Simulation summary

(101) surface of α-cristobalite SiO2 with a single-silanol density of 4.9 nm⁻², surface O atom (bonded to Si, and to Al of the adsorbate; 0.3 Å below the adsorbate-free surface's top heavy atom) beside reacted Al(NEt2)3 (turned into C12H31AlN3 (with H from the slab, on O)), adsorbate coverage of 0.61 per nm² by PBEsol ΔSCF on r2SCAN+rVV10 geometries (remark: its lab check passed, but had no case like this; other products may be lower) => O 1s core ionization energy (relative to the vacuum level of the surface with no adsorbate, calibrated using one experimental peak) 536.86 eV, ΔBE(O 1s) vs. the substrate peak -1.08 eV